Relaxed structures from a DFT study of the aqueous oxidation of the Si-Si bond of Si(SiH3)2(OH)-SiH3 (a cluster model of silicon) by H2O2 with H3O⁺; 3 further explicit waters, its parts already together

They can include metastable forms and fragments. Learned potentials proposed many of the starting structures.

An intermediate (21 H, 7 O and 4 Si atoms, charge +1, singlet), relaxed in B3LYP-D4 in a continuum of water:
32
pbc="F F F"
O -0.473 -0.992 -0.332
Si 0.427 -0.451 -1.695
Si -1.079 0.737 -3.055
Si 1.141 -2.358 -2.876
Si 2.264 0.886 -1.121
O 1.665 0.934 0.837
O 1.538 -0.384 1.453
O -2.229 0.446 0.75
O -2.108 -1.239 3.264
O -0.53 2.021 1.688
O -0.007 0.164 3.477
H 0.124 -1.105 0.439
H -0.364 1.197 -4.275
H -1.618 1.928 -2.344
H -2.23 -0.107 -3.477
H 2.096 -3.16 -2.062
H 1.824 -1.964 -4.137
H -0.008 -3.238 -3.227
H 2.122 2.355 -0.875
H 2.699 0.991 -2.602
H 3.48 0.173 -0.632
H -1.608 1.211 1.12
H 2.459 -0.672 1.591
H -1.572 -0.188 0.238
H 0.67 -0.171 2.799
H -2.863 0.825 0.116
H -2.504 -0.915 2.434
H -1.95 -2.187 3.121
H -0.573 2.987 1.627
H 0.346 1.704 1.27
H -0.838 -0.46 3.418
H -0.299 1.032 3.071

The reactants' complex (21 H, 7 O and 4 Si atoms, charge +1, singlet), relaxed in B3LYP-D4 in a continuum of water:
32
pbc="F F F"
O -0.798 -2.071 0.806
Si -0.515 -0.441 0.094
Si -1.067 -0.811 -2.165
Si -2.063 0.84 1.314
Si 1.745 -0.128 0.649
O -0.168 1.95 -0.801
O 0.56 1.981 -2.04
O 0.732 -3.936 -0.005
O 3.753 3.27 -0.113
O 1.144 3.745 0.553
O -3.238 -2.76 0.986
H -0.197 -2.855 0.509
H 0.137 -1.056 -2.999
H -1.914 -2.034 -2.208
H -1.842 0.318 -2.734
H -2.523 0.075 2.502
H -1.428 2.101 1.772
H -3.241 1.171 0.472
H 1.858 0.858 1.753
H 2.516 0.362 -0.519
H 2.327 -1.418 1.104
H 4.142 3.985 -0.641
H -0.036 2.488 -2.62
H -1.77 -2.405 0.892
H 0.25 -4.728 -0.292
H 1.346 -4.246 0.681
H 2.101 3.596 0.346
H 3.778 2.494 -0.696
H 0.319 2.646 -0.243
H 1.06 3.585 1.506
H -3.502 -3.398 0.303
H -3.467 -3.18 1.831
